Computed values

clean Pt(111), ordered monolayer of the phosphonic acid C6H2F5O3P (R-PO(OH)2 → RPO3H* + ½ H2, R = pentafluorophenyl), 1-molecule cell, 3 molecules/nm² by BEEF-vdW on rev-vdW-DF2 geometries (remark: this kind of calculation missed its lab check; such changes were mostly too negative) → ΔΦ -0.16 eV
bare (10-10)-oriented GaN surface, ordered monolayer of the phosphonic acid C10H6F17O3P (R-PO(OH)2 → RPO3H* + H*, R = 1H,1H,2H,2H-perfluorodecyl, H* on a surface anion), 1-molecule cell, 2.03 molecules/nm² by optB88-vdW on rev-vdW-DF2 geometries (remark: this kind of calculation missed its lab check; such changes were mostly too negative; protons moved, so the layer isn't quite the equation's product) → work function shift relative to the uncoated surface, from the vacuum potential step in the absence of band bending 0.61 eV
bare Ni(111), ordered monolayer of the amine C8H19N (R-NH2 → RNH2*, R = octyl), 4.81 molecules per nm², 1 per cell by BEEF-vdW on rev-vdW-DF2 geometries (remark: this kind of calculation missed its lab check; such changes were mostly too negative) → ΔΦ -3.06 eV
bare wurtzite ZnO(10-10), ordered monolayer of the amine C4H11N (R-NH2 → RNH2*, R = butyl), 3.98 molecules per nm², 2 per cell by r2SCAN+rVV10 on rev-vdW-DF2 geometries (remark: this kind of calculation missed its lab check; such changes were mostly too negative) → work function shift relative to the uncoated surface, from the vacuum potential step in the absence of band bending -2.45 eV